- Sn3Se5S in #146: PET-OMat-S (machine-learned potential) (remark: doubtful: it includes the strain energy of another functional's geometry) mixing energy relative to SnS2 and SnSe2 in the P-3m1 structure 3.466 meV per atom